{"formula": "orthorhombic K2S3O6", "sg": "Pnma", "xc": "r2SCAN", "vibrational contribution to the free energy at 50 K [meV/atom]": 77, "vibrational contribution to the free energy at 100 K [meV/atom]": 73, "vibrational contribution to the free energy at 200 K [meV/atom]": 58, "vibrational contribution to the free energy at 298 K [meV/atom]": 35, "vibrational contribution to the free energy at 600 K [meV/atom]": -68, "vibrational contribution to the free energy at 1000 K [meV/atom]": -258}
{"formula": "chalcopyrite Ga0.5Al0.5As", "case": "holes", "xc": "HSE06 with spin–orbit coupling", "peak thermoelectric power factor per relaxation time at 300 K [×10¹⁰ W/(m K² s)]": 9.1, "peak thermoelectric power factor per relaxation time at 600 K [×10¹⁰ W/(m K² s)]": 33, "peak thermoelectric power factor per relaxation time at 900 K [×10¹⁰ W/(m K² s)]": 65}
{"formula": "orthorhombic ordered Ga0.2Al0.8Sb", "sg": "Imm2", "case": "600 K", "xc": "r2SCAN+rVV10", "median phonon mean free path for heat conduction [nm]": 330, "median velocity of the phonons responsible for heat conduction [km s⁻¹]": 2.5, "κ-weighted median phonon relaxation time [ps]": 130}
{"formula": "orthorhombic ZrSnTe4", "sg": "Cmc2_1", "xc": "HSE06 with spin–orbit coupling", "c-axis Seebeck coefficient αc (undoped, T = 300 K) [uV/K]": 465, "c-axis Seebeck coefficient αc (undoped, T = 600 K) [uV/K]": 270, "c-axis Seebeck coefficient αc (undoped, T = 900 K) [uV/K]": 200}
{"formula": "TiVO4", "sg": "C2/m", "xc": "r2SCAN+U", "O rms displacement from equilibrium along a, ⟨u_a²⟩^(1/2), at 298 K [angstrom]": 0.082, "u_rms(O) along b at 298 K [angstrom]": 0.088, "root mean square atomic displacement (O, ∥ c, 298 K) [angstrom]": 0.080}
{"formula": "rhombohedral Bi2GeSe4", "sg": "R3m", "xc": "r2SCAN+rVV10 and r2SCAN", "remark": "signs depend on the cell's orientation", "piezoelectric strain constant d15 [pC/N]": -24.9, "piezoelectric strain constant d22 [pC/N]": -11.0, "piezoelectric strain constant d31 [pC/N]": 5.6, "piezoelectric strain constant d33 [pC/N]": -29.3}
{"formula": "hexagonal Ca2PtGe3", "sg": "P6/mmm", "xc": "r2SCAN", "phonon energy at 50% accumulation of the 77 K electrical resistivity [meV]": 10}
{"formula": "wurtzite AlP", "experiment": "AlP (zinc blende, F-43m): formation enthalpy = -167 kJ/mol (298 K)", "xc": "r2SCAN", "ΔHf [eV per atom]": -0.74}